Computed values

LDA predicts that tetragonal MgIn₈ [I4/mmm] (remark: doubtful) has a near-Fermi-level density of states (DOS, window half-width ≈ 0.2 eV) of 0.381 states/eV per atom.

r2SCAN predicts that orthorhombic HfWNb₂C₄ [Pmmm] has a near-Fermi-level density of states (DOS, window half-width ≈ 0.2 eV) of 0.319 states/eV per atom.

SCAN+rVV10 gives tetragonal SrRhGeSi₂ [I4mm] a near-Fermi-level density of states (DOS, window half-width ≈ 0.2 eV) of 0.346 states/eV per atom.

PBEsol gives Sc4CN [P2/m] a near-Fermi-level density of states (DOS, window half-width ≈ 0.2 eV) of 0.969 states/eV per atom, a Drude plasma energy ħω_p averaged over directions of 3.001 eV and a product of resistivity and electron mean free path, averaged over directions of 13.36 10⁻¹⁶ Ω m².